{"compound": "GaCuRbF6", "space_group": "#149", "method": "MS-B86bl", "remark": "doubtful: the average over energy may be far from the value at the Fermi level itself, and can even change the other way", "near-Fermi-level density of states (DOS, window half-width ≈ 0.2 eV) [states/eV per atom]": 0.590}